CH$_3$ on N(CH$_3$)$_2$-covered, Al-terminated Al$_3$Ti(110) (N(CH$_3$)$_2$ coverage 3.6 nm⁻²), A = 1.4 nm² | rev-vdW-DF2 | minimum adsorbate–surface C–Al distance 2.04 angstrom | intramolecular C–H bond length of the adsorbed species 1.10 angstrom